Calculations on SmCr2Si2 (I4/mmm) with r2SCAN (remark: metallic, and in good metals electrons carry most of the heat) yield a K/G of 1.39, a speed of longitudinal sound waves of 5.74 km/s, a shear-wave speed c_s of 3.48 km/s, an average speed of sound of 3.85 km/s, a θ_D of 441 K and a theoretical minimum κ_L of 1.0 W m-1 K-1.
Calculations on COSc6Sn2 (Fm-3m, no. 225) with r2SCAN (remark: metallic, and in good metals electrons carry most of the heat) yield a K/G of 1.44, a speed of longitudinal sound waves of 6.43 km/s, a shear-wave speed c_s of 3.86 km/s, an average speed of sound of 4.27 km/s, a θ_D of 485 K and a theoretical minimum κ_L of 1.1 W m-1 K-1.
Calculations on Tb3CuSnSe7 (P63) with r2SCAN yield a K/G of 2.18, a speed of longitudinal sound waves of 3.59 km/s, a shear-wave speed c_s of 1.91 km/s, an average speed of sound of 2.14 km/s, a θ_D of 219 K and a theoretical minimum κ_L of 0.49 W m-1 K-1.
Calculations on Al16Co3Sc4 (P4/mmm, no. 123) with r2SCAN (remark: metallic, and in good metals electrons carry most of the heat) yield a K/G of 1.46, a speed of longitudinal sound waves of 7.60 km/s, a shear-wave speed c_s of 4.55 km/s, an average speed of sound of 5.03 km/s, a θ_D of 592 K and a theoretical minimum κ_L of 1.5 W m-1 K-1.
Calculations on Al5Ba4InSr (P-6m2, no. 187) with r2SCAN (remark: metallic, and in good metals electrons carry most of the heat) yield a K/G of 1.72, a speed of longitudinal sound waves of 3.51 km/s, a shear-wave speed c_s of 2.01 km/s, an average speed of sound of 2.23 km/s, a θ_D of 208 K and a theoretical minimum κ_L of 0.41 W m-1 K-1.
With r2SCAN, we obtain for Al5Mg7Sr (Imm2, no. 44) (remark: metallic, and in good metals electrons carry most of the heat) a K/G of 1.58, a speed of longitudinal sound waves of 6.28 km/s, a shear-wave speed c_s of 3.68 km/s, an average speed of sound of 4.08 km/s, a θ_D of 437 K and a theoretical minimum κ_L of 0.99 W m-1 K-1.
With r2SCAN, we obtain for Ca3GaIn3 (C2/m, no. 12) (remark: metallic, and in good metals electrons carry most of the heat) a K/G of 1.89, a speed of longitudinal sound waves of 3.91 km/s, a shear-wave speed c_s of 2.18 km/s, an average speed of sound of 2.43 km/s, a θ_D of 238 K and a theoretical minimum κ_L of 0.50 W m-1 K-1.
Calculations on Mo3Al2Ge4 (C2) with r2SCAN (remark: metallic, and in good metals electrons carry most of the heat) yield a K/G of 1.40, a speed of longitudinal sound waves of 6.67 km/s, a shear-wave speed c_s of 4.04 km/s, an average speed of sound of 4.46 km/s, a θ_D of 539 K and a theoretical minimum κ_L of 1.4 W m-1 K-1.
With r2SCAN, we obtain for Ca2Ga3Ge (Pmm2, no. 25) (remark: metallic, and in good metals electrons carry most of the heat) a K/G of 1.29, a speed of longitudinal sound waves of 5.06 km/s, a shear-wave speed c_s of 3.12 km/s, an average speed of sound of 3.44 km/s, a θ_D of 362 K and a theoretical minimum κ_L of 0.79 W m-1 K-1.
Calculations on C5H5ClCuN2O3 (C2/c, no. 15) with r²SCAN+rVV10 yield a K/G of 2.30, a speed of longitudinal sound waves of 4.14 km/s, a shear-wave speed c_s of 2.17 km/s, an average speed of sound of 2.43 km/s, a θ_D of 331 K and a theoretical minimum κ_L of 0.99 W m-1 K-1.
Calculations on B3CuLi3O7 (P-1, no. 2) with r2SCAN yield a K/G of 1.87, a speed of longitudinal sound waves of 6.14 km/s, a shear-wave speed c_s of 3.43 km/s, an average speed of sound of 3.82 km/s, a θ_D of 534 K and a theoretical minimum κ_L of 1.6 W m-1 K-1.
Calculations on Mg6Ni (P-1) with r2SCAN (remark: metallic, and in good metals electrons carry most of the heat) yield a K/G of 1.57, a speed of longitudinal sound waves of 5.89 km/s, a shear-wave speed c_s of 3.46 km/s, an average speed of sound of 3.83 km/s, a θ_D of 423 K and a theoretical minimum κ_L of 0.98 W m-1 K-1.
With r2SCAN, we obtain for CuGeS7Y3 (P6_3, no. 173) a K/G of 2.03, a speed of longitudinal sound waves of 5.08 km/s, a shear-wave speed c_s of 2.77 km/s, an average speed of sound of 3.09 km/s, a θ_D of 336 K and a theoretical minimum κ_L of 0.79 W m-1 K-1.
Calculations on GaN5Sr6 (P6_3/mcm, no. 193) with r2SCAN yield a K/G of 2.13, a speed of longitudinal sound waves of 4.95 km/s, a shear-wave speed c_s of 2.66 km/s, an average speed of sound of 2.97 km/s, a θ_D of 321 K and a theoretical minimum κ_L of 0.75 W m-1 K-1.
Calculations on GeRuTi (P-62m, no. 189) with r2SCAN (remark: metallic, and in good metals electrons carry most of the heat) yield a K/G of 2.42, a speed of longitudinal sound waves of 6.16 km/s, a shear-wave speed c_s of 3.18 km/s, an average speed of sound of 3.56 km/s, a θ_D of 430 K and a theoretical minimum κ_L of 1.1 W m-1 K-1.
Calculations on CrLiS2 (P-3m1, no. 164) with r2SCAN yield a K/G of 1.47, a speed of longitudinal sound waves of 6.23 km/s, a shear-wave speed c_s of 3.72 km/s, an average speed of sound of 4.12 km/s, a θ_D of 489 K and a theoretical minimum κ_L of 1.2 W m-1 K-1.
With r2SCAN, we obtain for Al2Ti3V (Cmmm, no. 65) (remark: metallic, and in good metals electrons carry most of the heat) a K/G of 2.55, a speed of longitudinal sound waves of 6.57 km/s, a shear-wave speed c_s of 3.33 km/s, an average speed of sound of 3.74 km/s, a θ_D of 443 K and a theoretical minimum κ_L of 1.2 W m-1 K-1.
With r2SCAN, we obtain for LuCuO2 (R-3m) a K/G of 3.40, a speed of longitudinal sound waves of 4.94 km/s, a shear-wave speed c_s of 2.27 km/s, an average speed of sound of 2.56 km/s, a θ_D of 313 K and a theoretical minimum κ_L of 0.89 W m-1 K-1.
Calculations on Fe2Ni7 (P-31m, no. 162) with r2SCAN (remark: metallic, and in good metals electrons carry most of the heat) yield a K/G of 2.30, a speed of longitudinal sound waves of 6.06 km/s, a shear-wave speed c_s of 3.18 km/s, an average speed of sound of 3.56 km/s, a θ_D of 479 K and a theoretical minimum κ_L of 1.4 W m-1 K-1.
Calculations on Li2Ba2CeO5 (C2/m) with r2SCAN yield a K/G of 1.86, a speed of longitudinal sound waves of 4.97 km/s, a shear-wave speed c_s of 2.78 km/s, an average speed of sound of 3.09 km/s, a θ_D of 373 K and a theoretical minimum κ_L of 0.96 W m-1 K-1.
With r2SCAN, we obtain for Br2CCaEuN2 (Cm, no. 8) a K/G of 2.29, a speed of longitudinal sound waves of 3.97 km/s, a shear-wave speed c_s of 2.09 km/s, an average speed of sound of 2.33 km/s, a θ_D of 251 K and a theoretical minimum κ_L of 0.59 W m-1 K-1.
With r2SCAN, we obtain for Au6MgY5 (Immm, no. 71) (remark: metallic, and in good metals electrons carry most of the heat) a K/G of 3.02, a speed of longitudinal sound waves of 3.45 km/s, a shear-wave speed c_s of 1.65 km/s, an average speed of sound of 1.86 km/s, a θ_D of 197 K and a theoretical minimum κ_L of 0.47 W m-1 K-1.
Calculations on FeRh6Pt (P4/mmm) with r2SCAN (remark: metallic, and in good metals electrons carry most of the heat) yield a K/G of 1.98, a speed of longitudinal sound waves of 5.80 km/s, a shear-wave speed c_s of 3.18 km/s, an average speed of sound of 3.55 km/s, a θ_D of 441 K and a theoretical minimum κ_L of 1.2 W m-1 K-1.
Calculations on LaPt8Sr3 (R3m, no. 160) with r2SCAN (remark: metallic, and in good metals electrons carry most of the heat) yield a K/G of 2.51, a speed of longitudinal sound waves of 3.90 km/s, a shear-wave speed c_s of 1.99 km/s, an average speed of sound of 2.23 km/s, a θ_D of 245 K and a theoretical minimum κ_L of 0.60 W m-1 K-1.